{"compound": "SnCd2Pb2Se5", "space_group": "P-1", "system": "P-1 configuration, 50% heteroatomic pairs", "method": "SG4", "remark": "doubtful: it includes the strain energy of another functional's geometry", "energy difference ΔE with respect to the C2/m ordered configuration [meV per atom]": -1.890}
{"compound": "MgPbSe2", "space_group": "R-3m", "system": "P-1 configuration, 50% heteroatomic pairs", "method": "GAM", "remark": "doubtful: it includes the strain energy of another functional's geometry", "energy difference ΔE with respect to the C2/m ordered configuration [meV per atom]": -23.19}
{"compound": "SnPbTe2", "space_group": "C2/m", "method": "PET-OMAD-S (machine-learned potential)", "energy difference ΔE with respect to the C2/m ordered configuration [meV per atom]": 1.202}
{"compound": "TaLi2O3", "space_group": "C2/m", "system": "atomic ordering with Immm symmetry", "method": "SevenNet-l3i5 (machine-learned potential)", "energy difference ΔE with respect to the C2/m ordered configuration [meV per atom]": -8.724}